Computed values

monoclinic Co₂ZrHfMg₃Ba₂ in Pm
functional: PBE
average distance d_avg from Zr to the 2 nearest atoms: 2.495 Å
average distance d_avg from Hf to the 2 nearest atoms: 2.487 Å